Computed values

According to r2SCAN, the superlattice intrinsic stacking fault on (111) in TiAl (space group P4/mmm) (R = 1/6[11-2]) (remark: this method missed its lab check; a lower, probably false magnetic state was set aside) has a fault energy of 197 mJ/m².
According to HSE06 on r2SCAN geometries, the coherent twin boundary on (111) in C (space group Fd-3m) (biaxially stretched by 2% in the plane) (remark: not checked against measurements) has a fault energy of 193 mJ/m².
According to LDA on r2SCAN geometries, the coherent twin boundary on (111) in GaP (space group F-43m) (rotation-type twin, compressed by 3% perpendicular to the fault plane, constant-stress enthalpy including the work term) (remark: not checked against measurements) has a fault energy of 27.0 mJ/m².
At the PBEsol on r2SCAN geometries level, the antiphase boundary on (110) in GaSb (space group F-43m) (remark: not checked against measurements) shows a fault energy of 172 mJ/m².
According to r2SCAN, the stacking fault (1,2) on (0001) in SiC (space group P63mc) (4H polytype, Zhdanov numbers counted towards the Si face) (remark: not checked against measurements) has a fault energy of 16.6 mJ/m².
According to r2SCAN, the I2 stacking fault on (0001) in a random wurtzite Ga0.75Sc0.25N alloy (local composition same as the bulk alloy (unsegregated)) (remark: this method missed its lab check) has a fault energy of 191 mJ/m².
According to RPBE on r2SCAN geometries, the I1 stacking fault on (0001) in Zr (space group P6_3/mmc) (biaxially compressed by 2% in the plane) (remark: not checked against measurements) has a fault energy of 149 mJ/m².
According to RPBE on r2SCAN geometries, the antiphase boundary on (110) in RuTi (space group Pm-3m) (with a shift of 1/2[1-11]) (remark: the same calculation in r2SCAN missed its lab check) has a fault energy of 1207 mJ/m².
At the LDA on r2SCAN geometries level, the extrinsic stacking fault on (111) in ZnTe (space group F-43m) (remark: not checked against measurements) shows a fault energy of 23.0 mJ/m².
At the PBEsol on r2SCAN geometries level, the (111) intrinsic stacking fault in a random fcc Cu0.917Mg0.083 alloy (local composition same as the bulk alloy (unsegregated)) (remark: the same calculation in r2SCAN missed its lab check) shows a fault energy of 26.2 mJ/m².
At the LDA on r2SCAN geometries level, the intrinsic stacking fault on (111) in Ir (space group Fm-3m) shows a fault energy of 398 mJ/m².
According to PBEsol on r2SCAN geometries, the shifted antiphase boundary on (110) in CdTe (space group F-43m) (after a lateral shift from the ideal structure) (remark: not checked against measurements) has a fault energy of 268 mJ/m².
According to PBEsol on r2SCAN geometries, the intrinsic stacking fault on (111) in Pt (space group Fm-3m) (biaxially stretched by 2% in the plane) (remark: not checked against measurements) has a fault energy of 384 mJ/m².
At the PBEsol on r2SCAN geometries level, the intrinsic stacking fault on (111) in Rh (space group Fm-3m) (3% compressive strain normal to the plane, including the work done against the constant normal stress) (remark: not checked against measurements) shows a fault energy of 215 mJ/m².
According to HSE06 on r2SCAN geometries, the I2 stacking fault on (0001) in InN (space group P6_3mc) (n-type, carrier concentration 10×10²⁰ cm⁻³) (remark: not checked against measurements; the cell has little or no gap) has a fault energy of 86.5 mJ/m².
According to HSE06 on r2SCAN geometries, the coherent twin boundary on (111) in AlAs (space group F-43m) (a rotation twin, under 3% compressive strain along the plane's normal, counting the work against that constant stress) (remark: not checked against measurements) has a fault energy of 15.3 mJ/m².
At the PBEsol on r2SCAN geometries level, the coherent twin boundary on (111) in BN (space group F-43m) (rotation-type twin, free-carrier density 2×10²⁰ h⁺/cm³) (remark: not checked against measurements) shows a fault energy of 76.8 mJ/m².
According to HSE06 on r2SCAN geometries, the antiphase boundary on (110) in GaAs (space group F-43m) (offset in-plane from the ideal structure, free-hole density nh = 10×10²⁰/cm³) (remark: not checked against measurements; the cell has little or no gap) has a fault energy of 411 mJ/m².
At the r2SCAN level, the coherent twin boundary through the anions on (111) in HfN (space group Fm-3m) (remark: not checked against measurements) shows a fault energy of 998 mJ/m².
According to PBEsol on r2SCAN geometries, the coherent twin boundary on (10-11) in Ti (space group P6_3/mmc) (remark: not checked against measurements) has a fault energy of 123 mJ/m².
According to PBEsol on r2SCAN geometries, the coherent twin boundary on (112) in Mo (space group Im-3m) (biaxially compressed by 2% in the plane) (remark: not checked against measurements) has a fault energy of 539 mJ/m².
At the LDA on r2SCAN geometries level, the inversion domain boundary of the type IDB* on (10-10) in InAs (space group P6_3mc) (remark: not checked against measurements) shows a fault energy of 158 mJ/m².
At the PBEsol on r2SCAN geometries level, the I2 stacking fault on (0001) in a random wurtzite Zn0.833Cd0.167O alloy (local composition same as the bulk alloy (unsegregated)) (remark: the same calculation in r2SCAN missed its lab check) shows a fault energy of 56.6 mJ/m².
At the PBEsol on r2SCAN geometries level, the I1 stacking fault on (0001) in BeO (space group P6_3mc) (remark: not checked against measurements) shows a fault energy of 33.6 mJ/m².
At the PBEsol on r2SCAN geometries level, the coherent twin boundary on (111) in Si (space group Fd-3m) (under 2% compressive biaxial strain in the plane) (remark: not checked against measurements) shows a fault energy of -6.0 mJ/m².
According to PBEsol on r2SCAN geometries, the twin lamella three spacings thick on (111) in Ge (space group Fd-3m) (two-interface total) (remark: not checked against measurements) has a fault energy of 63.3 mJ/m².
At the LDA on r2SCAN geometries level, the I1 stacking fault on (0001) in GaN (space group P6_3mc) (biaxially stretched by 2% in the plane) (remark: not checked against measurements) shows a fault energy of 22.6 mJ/m².
According to PBEsol on r2SCAN geometries, an intrinsic stacking fault (ISF) on the (111) plane of random zincblende Al0.75In0.25As (local composition same as the bulk alloy (unsegregated)) (remark: the same calculation in r2SCAN missed its lab check) has a fault energy of 19.6 mJ/m².
At the RPBE on r2SCAN geometries level, the I2 stacking fault on (0001) in Re (space group P6_3/mmc) (3% compressive strain normal to the plane, including the work done against the constant normal stress) (remark: not checked against measurements) shows a fault energy of 222 mJ/m².
At the r2SCAN level, the coherent twin boundary on (10-11) in Ru (space group P6_3/mmc) (remark: not checked against measurements) shows a fault energy of 589 mJ/m².
According to r2SCAN, the superlattice intrinsic stacking fault on (111) in Al3Sc (space group Pm-3m) (R = 1/3[-1-12]) (remark: this method missed its lab check) has a fault energy of 224 mJ/m².
At the r2SCAN level, the antiphase boundary on (110) in ZnSe (space group F-43m) (after sliding sideways from the ideal structure, with 10×10²⁰ free electrons per cm³) (remark: not checked against measurements) shows a fault energy of 765 mJ/m².